formula; space group; system; functional; remark; result
NbPtGe; P-6m2; -; r2SCAN; -; E_form -0.5 eV/atom
orthorhombic SiS2; -; substitutional vanadium on the Si site, 1 of 12 replaced; r2SCAN; -; "net spin magnetic moment per cell 1 μ_B; largest atomic spin magnetic moment 0.983 μ_B"
HfRhGe; P31m; substitutional Ga on the Ge site (GaGe) (next to 3 Hf and 6 Rh), 1 of 9 replaced; rVV10; doubtful: it includes the strain energy of another functional's geometry; substitutional energy -0.2 eV
CoCu3; C2/m; -; MACE-MPA-0 (machine-learned potential); -; V/N 12 Å3/atom
Ca8Pd3Au3Zn2; Fmm2; -; MACE-MPA-0 (machine-learned potential); -; "isotropic shear modulus μ (Hill approximation) 20.02 GPa; Young's modulus (Voigt–Reuss–Hill average) 51.85 GPa; max. Γ phonon freq. (computed cell) 171.8 cm^-1; ΔH_mix relative to Ca4Au3Zn (Pmm2) and Ca4Pd3Zn (Pmm2) -5.796 meV atom⁻¹; Poisson's ratio νH in the Hill approximation 0.295; longitudinal wave speed cL in a polycrystal 3.512 km/s"
CuTiGe; Pnma; As substituting for Ge, 25% As; r2SCAN; -; density of states N(E) averaged over approximately EF ± 0.4 eV 0.604 states/eV per atom
Hf2PtGe2; C2/m; -; PBEsol; -; "density of states N(E) averaged over approximately EF ± 0.2 eV 0.412 states/eV per atom; isotropic shear modulus μ (Hill approximation) 62.31 GPa; Young's modulus (Voigt–Reuss–Hill average) 166.0 GPa; Poisson's ratio νH in the Hill approximation 0.332; longitudinal wave speed cL in a polycrystal 4.316 km/s; shear sound speed (polycrystalline) 2.164 km/s"
SrFe2OSe2; Pmmn; substitutional P on the Se site (PSe), 1 of 8 replaced; r²SCAN+rVV10; not the ground state; substitutional energy 1.4 eV
Cu3PS2Se2; Pmn21; substitutional Bi on the Se site (BiSe) (site 1 of 2), 1 of 8 replaced; PBEsol+D3(BJ); doubtful: it includes the strain energy of another functional's geometry; substitutional energy 1.7 eV
Cs2HgClBr3; Immm; neutral Cs vacancy, 35-atom cell, from the pure elements; optPBE-vdW; doubtful: it includes the strain energy of another functional's geometry; formation enthalpy 4.9 eV
V6Cr7; R-3m; Zr substituting for V (15-fold site), 1 in 24; SevenNet-0 (machine-learned potential); -; substitutional energy 0.6 eV
In2Sb4Se4Te5; -; sheet; r2SCAN; doubtful; conduction band minimum below the vacuum level 4.7 eV